r2SCAN run on TiPdAu (I4mm), -1% biaxial strain in the (110) plane finished: a = 3.349 Å, c-axis lattice parameter = 8.427 Å, mass per unit volume = 12.35 g/cm3, ⟨dNN⟩ = 2.700 Å, shortest center-to-vertex distance in the Ti coordination polyhedron = 2.689 Å, maximum first-shell bond length around titanium = 2.903 Å